DFT results

1. isolated slab with 6 metal-atom layers built from bulk P21/c ZrO2 in the (-111) orientation, no adsorbates, 1 Ce_Zr per 44 Å² supercell, dopants in the outermost cation plane: r2SCAN on r2SCAN+rVV10 geometries (remark: not checked against measurements) solution energy per cerium atom from fluorite CeO2, releasing monoclinic ZrO2 -0.094 eV per Ce, change in vacuum-level offset upon doping (face nearer the dopants minus far face) -0.38 eV